Calculated properties

Task: estimate the DFT-r2SCAN result for CaGe3Se6 in R3.
Answer: density 4.61 g/cm^3, energy above the lowest-energy combination of other phases 86 meV atom⁻¹ and E_coh 3.51 eV atom⁻¹